DFT results

| compound | case | method | remark | oxygen–oxygen bond length [Å] | highest defect-mode frequency in the harmonic, fixed-host approximation [1/cm] | average Bader charge of those O atoms [e] |
|---|---|---|---|---|---|---|
| interstitially incorporated O₂ molecule in amorphous InGaZnO₄ prepared by melt quenching at 3 K/ps | charge -2, as a peroxide ion, with O bonded to Zn at 2.01 Å, Ga at 2.02 Å, and O bonded to In at 2.18 Å, In at 2.22 Å | DFT-r2SCAN | a learned potential made the glass | 1.460 | 900 | -0.70 |